Simulation summary

Task: estimate the r2SCAN+rVV10 result for Fr2NbI2Br4 [I4/mmm].
Answer: volume 38.2 Å³/atom

Q: What does r2SCAN+U+rVV10 give for trigonal RbNiScCl6 [P312, no. 149]?
A: The volume is 28.1 Å³/atom.

Task: estimate the r2SCAN+U result for monoclinic Tl3NpI2Br6 [C2/m, no. 12].
Answer: volume 40.7 Å³/atom

Q: What does r2SCAN meta-GGA give for TbCo6Ge6 [P6/mmm]?
A: The volume is 13.4 Å³/atom.

Q: What does r2SCAN meta-GGA give for orthorhombic VCr2AlB4 [Pmmm, no. 47]?
A: The volume is 8.8 Å³/atom.

Task: estimate the r2SCAN meta-GGA result for triclinic RbTlGeO2S [P-1, no. 2].
Answer: volume 23.2 Å³/atom

Q: What does r2SCAN+rVV10 give for tetragonal TiBi4 [P4/mcc, no. 124]?
A: The volume is 29.2 Å³/atom.

Q: What does r2SCAN meta-GGA give for monoclinic Na(N2H4)2(BH4) [Cc, no. 9]?
A: The volume is 8.3 Å³/atom.

Q: What does r2SCAN meta-GGA give for tetragonal YTiGa [P4/nmm, no. 129]?
A: The volume is 21.8 Å³/atom.

Q: What does r2SCAN meta-GGA give for Ta4W3Rh [Pmmm]?
A: The volume is 16.6 Å³/atom.

Q: What does r2SCAN+U give for Cu2Mn2O7 [C2/c]?
A: The volume is 12.3 Å³/atom.

Task: estimate the r2SCAN meta-GGA result for tetragonal SrZrNbIr2 [I-4m2, no. 119].
Answer: volume 22.1 Å³/atom

Q: What does r2SCAN+rVV10 give for monoclinic NaTl2NpS4 [P2/m, no. 10]?
A: The volume is 25.3 Å³/atom.

Q: What does r2SCAN meta-GGA give for monoclinic CuGe2As3 [Cc, no. 9]?
A: The volume is 22.0 Å³/atom.

Q: What does r2SCAN meta-GGA give for cubic HfPtCuAl [F-43m, no. 216]?
A: The volume is 15.6 Å³/atom.

Task: estimate the r2SCAN meta-GGA result for hexagonal Zr5FeSn3 [P63/mcm, no. 193].
Answer: volume 21.2 Å³/atom

Task: estimate the r2SCAN+U+rVV10 result for Rb3V2Br9 [P63/mmc].
Answer: volume 30.8 Å³/atom

Q: What does r2SCAN+U give for tetragonal Rb4NpF10 [I4/m, no. 87]?
A: The volume is 20.1 Å³/atom.

Q: What does r2SCAN+rVV10 give for monoclinic Ag2InSnCl8 [P2/m, no. 10]?
A: The volume is 25.1 Å³/atom.

Task: estimate the r2SCAN meta-GGA result for orthorhombic Sr2Ag5Al5 [Amm2, no. 38].
Answer: volume 21.2 Å³/atom

Q: What does r2SCAN meta-GGA give for Na2BaP2O7 [R32]?
A: The volume is 16.8 Å³/atom.

Q: What does r2SCAN meta-GGA give for tetragonal HfCu2Si2 [I4/mmm, no. 139]?
A: The volume is 14.0 Å³/atom.

Q: What does r2SCAN meta-GGA give for tetragonal GdCo9Si2 [I41/amd, no. 141]?
A: The volume is 12.3 Å³/atom.

Q: What does r2SCAN+U give for monoclinic K2NaPuCl6 [P21/c, no. 14]?
A: The volume is 29.2 Å³/atom.